Within DFT (r2SCAN), Al3O14Si2Sr3Ta in P321, No. 150 is found to have a number of electrons in occupied 2p states per O atom of 5.2 and a normalized first moment of the occupied O 2p projected density of states about the VBM of -2.12 eV.